First-principles data

Compound & Symmetry & System & Method & Remark & Result \\
\hline
MgLa2SnO6 & R-3 & +2.4% uniaxial strain along [0001], other dimensions held & HISS & - & calculated lowest direct band-gap energy E$_{dir}$ 7.295 eV; E$_{strained}$ − E$_{unstrained}$ 5.850 meV/atom; uniaxial stress (tension positive) 5.949 GPa \\
SnSi$_2$CGe$_2$ & I$\bar{4}$m2 & - & LDA & doubtful & D(E) averaged from about 0.2 eV below to about 0.2 eV above E$_F$ 0.348 states/eV per atom \\
CdI2-type vanadium(II) iodide & P$\bar{3}$m1 & uniaxial strain ∥ [1$\bar{1}$00]: +1.5% & HSE06+D3 & - & lowest optical phonon frequency at Γ (imaginary shown as negative) 86.93 1/cm \\
NaAgAl$_2$S$_4$ & I$\bar{4}$ & - & CHGNet 0.3.0 (machine-learned potential) & - & lowest optical phonon frequency at Γ (imaginary shown as negative) 45.20 1/cm \\